Co7Sn in Fm-3m
functional: PBEsol
magnetization M: 1.3 Bohr magnetons per atom

Co5Ni3 in Cmmm
functional: MEAM (force field)
remark: without LO-TO splitting
highest-frequency Γ mode without LO–TO splitting: 299 1/cm

ZrW2O8 in P-3m1
functional: N12
electron effective mass: 0.84 m₀

ZrIrAs in P4_2/mmc
functional: PET-OMat-S (machine-learned potential)
volume: 20 Å³ per atom

Ni3In2Se2 in R-3m
functional: r2SCAN+rVV10
ΔE_f: -0.4 eV atom⁻¹

NiIn2SnO6 in R3
functional: HSE12
magnetization M: 0.2 Bohr magnetons per atom

Zr2Au4Cd3 in C2/m
functional: PET-MAD-S 1.6 (machine-learned potential)
shear modulus (VRH average): 22.34 GPa
Hill-averaged Young's modulus: 62.60 GPa
VRH Poisson's ratio: 0.401
aggregate compressional wave velocity V_P: 3.304 km s⁻¹
polycrystalline transverse sound velocity: 1.342 km s⁻¹
Θ_D (elastic): 168.2 K

MgIn5O8 in F-43m
functional: WC
calculated electronic band gap: 0.0 eV